Simulation summary

1. Al6AsSb5 (100) surface in C2, #5, 19.3-Å-thick slab: HSE12 theoretical band gap 1.43 eV
2. Ba2Sc2Au2TeSe5 in Pm, #6: HSE theoretical band gap 1.17 eV
3. Rb2AgRhCl6, film with its surfaces parallel to the (10-10) planes, thickness ≈ 12 Å, indices referred to the ordered cell, K substituted for the outermost Rb: HISS theoretical band gap 3.67 eV
4. LaRuFeSi2 in I-4m2, #119: HSE theoretical band gap 0.00 eV
5. In3AlSb4 in Amm2, #38: MS-PBEl (remark: doubtful: the gap is so narrow that the bands may be crossed or inverted) theoretical band gap 0.12 eV
6. LiBa2AgP2 (11-20) surface in P-6m2, #187, 6.7-Å-thick slab: rev-vdW-DF2 theoretical band gap 0.42 eV
7. PdAu3In2 (100) surface in C2/m, #12, 17.8-Å-thick slab: r²SCAN theoretical band gap 0.00 eV
8. B1 GaP (001) surface, 10.2-Å-thick slab: r²SCAN theoretical band gap 0.00 eV; vs measured: bulk GaP (phase not stated): band gap 2.25 eV (300 K, thermal band gap)
9. Sc5As4Se (010) surface in Immm, #71, 5.4-Å-thick slab: GGA-PBEsol theoretical band gap 0.00 eV
10. Mo2Sb3 in C2/m, #12: r2SCAN-L theoretical band gap 0.00 eV
11. WRh5 (010) surface in Amm2, #38, 8.2-Å-thick slab: HSE theoretical band gap 0.00 eV
12. Co2Pt6Cu5Ni3 in C2, #5: HSE theoretical band gap 0.00 eV